Calculated properties

## romarchite (SnO), In–vacancy complex (In(Sn)–V(O)), charge +1
r²SCAN results
remark: such values missed their lab check
O 1s initial-state CLS (binding-energy scale, perfect-crystal reference) of one atom at a distance of 2.1 Å from the defect centre: 0.11 eV
O 1s initial-state CLS (binding-energy scale, perfect-crystal reference) of one atom at a distance of 2.2 Å from the defect centre: 0.16 eV
O 1s initial-state CLS (binding-energy scale, perfect-crystal reference) of one atom at a distance of 2.9 Å from the defect centre: 0.04 eV
mean initial-state O 1s binding energy shift of 2 atoms at 3.2 Å from the defect centre, relative to the pristine crystal: 0.31 eV
mean initial-state O 1s binding energy shift of 2 atoms at 4.1 Å from the defect centre, relative to the pristine crystal: 0.37 eV
O 1s initial-state CLS (binding-energy scale, perfect-crystal reference) of one atom at a distance of 4.8 Å from the defect centre: 0.36 eV

## cubic Y2O3 (space group Ia-3), Bi on Y's site, charge 0, on the Y site with 6 O at 2.28 Å
r²SCAN results
remark: such values missed their lab check
mean initial-state O 1s binding energy shift of 6 atoms at 2.4 Å from the defect centre, relative to the pristine crystal: 0.20 eV